Simulation summary

When N on O's site next to N on O's site in cubic Y2O3 (Ia-3) (charge -1, spin 1/2, about C2 symmetry, nucleus: Y with 5 O at 2.24 to 2.37 Å and 1 N at 2.28 Å, 2.28 Å from the atom with the most spin, mean of 2 alike) is calculated with HSE06 (remark: this charge is never the stable one; the isotropic part lacks core polarization), the smallest-magnitude principal value of the ⁸⁹Y hyperfine tensor is 3.43 MHz, the ⁸⁹Y principal hyperfine coupling constant (intermediate in magnitude) is 4.17 MHz and the ⁸⁹Y principal hyperfine coupling constant (largest in magnitude) is 4.48 MHz.